{"compound": "Cs2ThAu2Te4", "space_group": "C2/m", "method": "PET-MAD-S 1.6 (machine-learned potential)", "volume [Å3/atom]": 39.3}